Simulation summary

| formula | case | functional | remark | C 1s binding energy (referenced to the vacuum level of the adsorbate-free surface, calibrated to one measured line) [eV] |
|---|---|---|---|---|
| pristine wurtzite ZnO(10-10) | C atom (in C2H6Ga; bonded to 3 H and Ga; one of 2 alike) of the adsorbed product of the step GaMe3 → GaMe2* + Me*, 0.75 nm⁻² coverage | PBEsol ΔSCF on r2SCAN+rVV10 geometries | its lab check passed, but had no case like this; the product may have lower forms | 288.96 |